First-principles data

compound; space group; case; theory; volume per atom [Å³/atom]
ordered TiGe0.5Si1.5; No. 21; -0.75% axial strain in the [001] direction; PBE; 14.6